DFT results

α-cristobalite SiO2(101) with 2.4 OSiMe3 and 2.4 OH per nm², O atom (in a molecule with no bond to the surface; bonded to H and C; donating an H bond to O) of intact adsorbed acetic acid, coverage 0.61 per nm² / r2SCAN+rVV10 (remark: one of several forms of this termination; at best metastable, as a reacted form is lower) / O-H bond distance 0.99 angstrom / O-C bond distance 1.33 angstrom / donated H-bond length (H···O) 1.71 angstrom / vertical position with respect to the top non-H surface atom prior to adsorption -0.9 angstrom
amorphous 2:3:1 indium-gallium-zinc oxide, Ga atom (neighbours O at 1.78, 1.94 and 1.95 Å; H at 1.54 Å; nearest metal Ga at 3.08 Å; 1.54 Å from the defect) at interstitial H (charge -1; as H on metal; nearest metals Ga at 1.5 Å, Ga at 1.9 Å, Ga at 3.1 Å, Ga at 3.6 Å and In at 3.8 Å) / r2SCAN ΔSCF (remark: not checked against measurements; a learned potential made the glass; usually not the lowest form at this charge; includes a lasting rearrangement of the glass; without the cell's charged background, about 0.2 eV higher per unit of positive charge) / Ga 2p core-level binding energy shift relative to the Ga average in the defect-free film -0.10 eV
N on O's site in amorphous In-Ga oxide (In:Ga = 2:1), at an O site originally bonded to In at 2.14 Å, In at 2.16 Å, In at 2.20 Å, In at 2.38 Å / DD-PBE0 (remark: a learned potential made the glass; not checked against measurements, and a related check on crystals missed; one site in one model) / energy of the oxygen vacancy filling reaction with half a molecule of N2 (defect charge 0 unfilled and -1 filled, Fermi level at the conduction band minimum, negative if favoured) 0.24 eV / energy of the oxygen vacancy filling reaction with half a molecule of N2 (defect charge +2 unfilled and -1 filled, Fermi level at the conduction band minimum, negative if favoured) -0.69 eV
low-density amorphous structure of InGaZnO4 at 4.75 grams per cubic centimetre, Ga atom (bonded to 4 O; 3.39 Å from the defect) at an O vacancy (charge 0; the missing O was bonded to 1 In, 1 Ga and 1 Zn; nearest metals Ga at 1.5 Å, In at 1.9 Å, Zn at 2.2 Å, Ga at 3.3 Å and Ga at 3.4 Å) / LAK on r2SCAN geometries (remark: such values missed their lab check; a learned potential made the glass) / nuclear quadrupole coupling constant C_Q of ⁷¹Ga 32.5 MHz
substrate-free ZrO2 film with a thickness of 3 cation layers, cut parallel to the (001) plane of the polar Pca21 crystal, polar c axis, 27 Å² surface cell with 2 H2O adsorbed per face and 1 H⁺ moved from the P+ face to the P− face / r2SCAN+rVV10 (remark: not checked against measurements) / cation interlayer relaxation Δd_1,2 vs. bulk (counted from the P+ surface) 0.1 % / cation interlayer relaxation Δd_2,3 vs. bulk (counted from the P+ surface) -0.8 %
SiH3SiHSiH3 on the Ru/Si-terminated CsCl-type RuSi(110) surface / rev-vdW-DF2 (remark: a bond is so stretched that an adsorbate may be little more than its pieces; some starts fell apart, so it may be short-lived) / minimum bond length from adsorbed-species silicon to surface ruthenium 2.40 angstrom / minimum Si(ads)-Si(surf) bond distance 2.48 angstrom / minimum bond length from adsorbed-species hydrogen to surface ruthenium 1.65 angstrom / length of the longest Si-H bond within the adsorbed species 1.74 angstrom / d_Si–Si of the adsorbed species 2.51 angstrom
amorphous 4:2:3 indium-gallium-zinc oxide, In atom (bonded to 4 O and 1 H; to 6 O without the defect; 2.16 Å from the defect) at an O vacancy holding two H (charge +2; as one H on metal and a hydroxyl; the missing O was bonded to 4 In; nearest metals In at 2.1 Å, In at 2.3 Å, In at 2.6 Å, In at 2.6 Å and In at 3.3 Å) / r²SCAN (remark: not checked against measurements; a learned potential made the glass; without the cell's charged background, about 0.2 eV higher per unit of positive charge; with the core hole its sign may differ) / initial-state ΔBE(In 1s) vs. the In mean in the defect-free film 0.05 eV / initial-state In 1s core-level binding energy shift relative to the same atom in the defect-free structure 0.80 eV
decomposition of chemisorbed or physisorbed HN(CH3)2 to surface-bound N(CH3)2 and H on Al/Ni-terminated NiAl(110) / optB88-vdW//rev-vdW-DF2 (remark: the same calculation in rev-vdW-DF2 missed its lab check) / E_a from the adsorbed reactant 1.06 eV / transition-state level on the energy profile, with the gas-phase reactant as zero -0.10 eV
aqueous conversion of [Zn(C2H4NO2)(H2O)4]⁺ (octahedral, singlet, ligand bound by 1 amine N and 1 carboxyl O) to [Zn(C2H4NO2)(H2O)2]⁺ (tetrahedral, singlet, ligand bound by 1 amine N and 1 carboxyl O), balanced by liquid water; ligand, in any protonation state: glycinate / LC-ωPBE-D3(BJ)/SMD//B3LYP-D4 with no outer waters (remark: not checked against measurements) / standard Gibbs energy change at 25 °C 7.4 kJ mol⁻¹
an adlayer of CN on Si-terminated hexagonal MoSi2(10-11), 1.07 nm² cell / rev-vdW-DF2 (remark: not checked against measurements; the surface itself rearranges) / Ē_f per adsorbate (θ = 0.9 nm⁻², zero of energy: CH4(g), NH3(g), H2(g)) 1.90 eV / Ē_f per adsorbate (θ = 3.7 nm⁻², zero of energy: CH4(g), NH3(g), H2(g)) 2.16 eV / Ē_f per adsorbate (θ = 5.6 nm⁻², zero of energy: CH4(g), NH3(g), H2(g)) 2.29 eV / Ē_f per adsorbate (θ = 7.5 nm⁻², zero of energy: CH4(g), NH3(g), H2(g)) 2.33 eV / Ē_f per adsorbate (θ = 8.4 nm⁻², zero of energy: CH4(g), NH3(g), H2(g)) 2.36 eV
β-silicon nitride, P–H defect pair (P_Si–H_i), net magnetization 1 μB (q = -1), 0 μB (q = -2) / HSE06 + one-dimensional multiphonon theory (remark: it has rearranged away from the named sites; one charge is never the lowest (negative U); such values missed their lab check badly, and real capture can be far faster) / direct multiphonon-emission cross section for conduction-band electron capture at 300 K, q = -1 1.9e-18 cm² / direct multiphonon-emission cross section for conduction-band electron capture at 150 K, q = -1 2.5e-19 cm² / direct multiphonon-emission cross section for conduction-band electron capture at 450 K, q = -1 5.3e-18 cm² / C_n (300 K, direct multiphonon capture, defect charge q = -1 before capture) 2.7e-11 cm³/s / E_a of the electron capture cross section around 300 K, defect initially in charge state -1 0.07 eV
nitrided SiO2 film on a 4H-SiC(11-20) substrate, Si atom (bonded to 4 O at 1.61 to 1.66 Å; 1.6 Å into the amorphous SiO2 from the interface) in a stack / HSE06 ΔSCF (remark: atoms' shifts narrowly missed their lab check; one small model of the interface; the frozen core made Si's shifts 12% too large in test molecules; includes this model's interface dipole) / Si 2p core-electron binding energy shift (ΔCEBE), with the 4H-SiC interior average set to zero 2.72 eV